DFT results

Formula  Case  Method  Remark  Result
amorphous In-Ga-Zn oxide (In:Ga:Zn = 3:1:1)  O atom (bonded to 2 In and 2 Zn; 3.32 Å from the defect) at an O vacancy (charge 0; the missing O was bonded to 2 In and 2 Zn; nearest metals In at 1.6 Å, In at 1.8 Å, Zn at 2.3 Å, Zn at 2.5 Å and Zn at 3.2 Å)  r2SCAN meta-GGA  such values missed their lab check; a learned potential made the glass; includes a lasting rearrangement of the glass  ¹⁷O NMR quadrupolar coupling parameter C_Q 1.91 MHz; ηQ 0.25
amorphous ternary oxide containing indium and zinc in a mole ratio of 1 to 2  O atom (bonded to 1 In and 3 Zn; 2.82 Å from the defect) at an O vacancy (charge +2; the missing O was bonded to 2 In and 2 Zn; nearest metals Zn at 2.2 Å, Zn at 2.7 Å, In at 2.8 Å, In at 3.0 Å and Zn at 3.1 Å)  r2SCAN meta-GGA  such values missed their lab check; a learned potential made the glass; the sign means little, as η is near 1  ¹⁷O NMR quadrupolar coupling parameter C_Q -2.34 MHz; ηQ 0.95
amorphous InGaZnO_x (In/Ga/Zn molar ratio 1/3/6)  O atom (bonded to 1 Ga and 3 Zn; 3.70 Å from the defect) at interstitial H (charge +1; as a hydroxyl; nearest metals Zn at 2.4 Å, Zn at 2.4 Å, Zn at 2.5 Å, In at 2.8 Å and Ga at 2.8 Å)  r2SCAN meta-GGA  such values missed their lab check; a learned potential made the glass; includes a lasting rearrangement of the glass  ¹⁷O NMR quadrupolar coupling parameter C_Q 2.65 MHz; ηQ 0.22
amorphous In-Ga-Zn oxide (In:Ga:Zn = 4:2:3)  O atom (bonded to 3 In and 1 Zn; 3.66 Å from the defect) at an O vacancy holding one H (charge -1; as H on metal; the missing O was bonded to 2 In and 1 Ga; nearest metals In at 1.8 Å, In at 1.8 Å, Ga at 2.1 Å, In at 3.1 Å and Ga at 3.2 Å)  r2SCAN meta-GGA  such values missed their lab check; a learned potential made the glass; it may ionize in a larger cell; metals trap two of the electrons, and in HSE06 such forms are almost never as stable as charge +1; the sign means little, as η is near 1  ¹⁷O NMR quadrupolar coupling parameter C_Q -3.07 MHz; ηQ 0.96
amorphous ternary oxide containing indium and gallium in a mole ratio of 1 to 1  O atom (bonded to 1 In and 2 Ga; 3.51 Å from the defect) at an O vacancy (charge +2; the missing O was bonded to 2 In and 2 Ga; nearest metals Ga at 2.0 Å, Ga at 2.1 Å, In at 2.4 Å, In at 2.5 Å and Ga at 3.2 Å)  HSE06 on r2SCAN geometries  such values missed their lab check; a learned potential made the glass  ¹⁷O NMR quadrupolar coupling parameter C_Q 4.37 MHz
amorphous ternary oxide containing indium and gallium in a mole ratio of 1 to 5  O atom (bonded to 1 In and 3 Ga; 3.17 Å from the defect) at interstitial H (charge +1; as a hydroxyl; nearest metals Ga at 2.5 Å, In at 2.6 Å, Ga at 2.6 Å, In at 2.6 Å and Ga at 2.7 Å)  LAK on r2SCAN geometries  such values missed their lab check; a learned potential made the glass; the sign means little, as η is near 1  ¹⁷O NMR quadrupolar coupling parameter C_Q -4.08 MHz
amorphous InGaZnO_x (In/Ga/Zn molar ratio 2/1/2)  O atom (bonded to 3 In and 1 Zn at 2.02 to 2.24 Å), no defects, quench #6  r2SCAN with semicore states  such values missed their lab check; a learned potential made the glass  ¹⁷O NMR quadrupolar coupling parameter C_Q 2.46 MHz
amorphous In-Ga-Zn oxide (In:Ga:Zn = 2:1:3)  O atom (bonded to 2 In and 1 Zn; 2.86 Å from the defect) at interstitial H (charge -1; as H on metal; nearest metals Zn at 1.6 Å, Zn at 1.7 Å, Zn at 2.8 Å, Zn at 2.8 Å and Ga at 3.0 Å)  LAK on r2SCAN geometries  such values missed their lab check; a learned potential made the glass; usually not the lowest form at this charge  ¹⁷O NMR quadrupolar coupling parameter C_Q 3.89 MHz
amorphous In-Ga oxide (In:Ga = 1:2)  O atom (bonded to 1 In and 2 Ga; 2.98 Å from the defect) at interstitial H (charge +1; as a hydroxyl; nearest metals Ga at 2.4 Å, Ga at 2.5 Å, In at 2.6 Å, Ga at 2.9 Å and In at 3.3 Å)  HSE06 on r2SCAN geometries  such values missed their lab check; a learned potential made the glass; includes a lasting rearrangement of the glass  ¹⁷O NMR quadrupolar coupling parameter C_Q 5.94 MHz
amorphous In-Ga-Zn oxide (In:Ga:Zn = 1:4:1)  O atom (bonded to 2 Ga and 2 Zn at 1.82 to 2.31 Å), defect-free, quenched sample 3  r2SCAN with semicore states  such values missed their lab check; a learned potential made the glass; the sign means little, as η is near 1  ¹⁷O NMR quadrupolar coupling parameter C_Q -4.35 MHz
amorphous InGaZnO_x (In/Ga/Zn molar ratio 4/1/1)  O atom (neighbours Zn at 1.89 Å (which has 3 O), Ga at 1.94 Å (5 O), Zn at 2.09 Å (4 O), In at 2.17 Å (6 O); 2.84 Å from the defect) at an O vacancy holding one H (charge +1; as H on metal; the missing O was bonded to 3 In and 1 Zn; nearest metals In at 2.2 Å, In at 2.3 Å, Zn at 2.5 Å, In at 2.6 Å and Ga at 3.3 Å)  r2SCAN meta-GGA  such values missed their lab check; a learned potential made the glass  ¹⁷O NMR quadrupolar coupling parameter C_Q 3.92 MHz; ηQ 0.48
amorphous Ga-Zn oxide (Ga:Zn = 5:1)  O atom (bonded to 3 Ga at 1.81 to 1.88 Å) (the higher in coupling of 2 such), defect-free, quenched sample 5  LAK on r2SCAN geometries  such values missed their lab check; a learned potential made the glass  ¹⁷O NMR quadrupolar coupling parameter C_Q 4.65 MHz
amorphous In-Zn oxide (In:Zn = 5:1)  O atom (bonded to 3 In and 1 Zn at 2.07 to 2.23 Å), defect-free, quenched sample 4  LAK on r2SCAN geometries  such values missed their lab check; a learned potential made the glass  ¹⁷O NMR quadrupolar coupling parameter C_Q 1.10 MHz
amorphous ternary oxide containing indium and gallium in a mole ratio of 3 to 1  O atom (bonded to 3 In; 3.99 Å from the defect) at an O vacancy (charge +2; the missing O was bonded to 3 In and 1 Ga; nearest metals In at 2.2 Å, Ga at 2.2 Å, In at 2.3 Å, In at 2.5 Å and In at 3.3 Å)  LAK on r2SCAN geometries  such values missed their lab check; a learned potential made the glass; the structure isn't a minimum in HSE06  ¹⁷O NMR quadrupolar coupling parameter C_Q 4.57 MHz
amorphous InGaZnO_x (In/Ga/Zn molar ratio 10/1/1)  O atom (bonded to 4 In; 3.53 Å from the defect) at interstitial H (charge +1; as a hydroxyl; nearest metals In at 2.5 Å, In at 2.6 Å, In at 2.6 Å, In at 2.7 Å and In at 3.2 Å)  HSE06 on r2SCAN geometries  such values missed their lab check; a learned potential made the glass; the sign means little, as η is near 1  ¹⁷O NMR quadrupolar coupling parameter C_Q -2.49 MHz
amorphous ternary oxide containing gallium and zinc in a mole ratio of 2 to 1  O atom (bonded to 3 Ga; 3.48 Å from the defect) at an O vacancy holding two H (charge +2; as one H on metal and a hydroxyl; the missing O was bonded to 2 Ga and 1 Zn; nearest metals Zn at 1.7 Å, Ga at 1.8 Å, Ga at 3.1 Å, Ga at 3.3 Å and Ga at 3.3 Å)  HSE06 on r2SCAN geometries  such values missed their lab check; a learned potential made the glass; includes a lasting rearrangement of the glass  ¹⁷O NMR quadrupolar coupling parameter C_Q 6.59 MHz